First-principles data

At the HSE06 level, Mo6GeSi2 (#189) shows a calculated VBM–CBM gap of 0.0 eV. According to PBEsol, SnSi5C6 (Pmm2) has a softest optical mode frequency at q = 0 (negative if unstable) of 136.6 cm⁻¹. At the GW (G₀W₀@r²SCAN) level, InAlY2Br8 (#2) shows a calculated minimum direct band gap of 3.418 eV. At the PBEsol level, ZnCuYLa (#216) shows an elastic modulus C44 of 32.66 GPa, a polarization-averaged intraband plasma energy of 3.952 eV, an orientationally averaged ρλ figure of merit of 13.36 10⁻¹⁶ Ω m², a ν_VRH of 0.312, a polycrystalline longitudinal elastic wave velocity vl of 3.894 km/s and a transverse acoustic velocity vT in polycrystalline form of 2.036 km/s.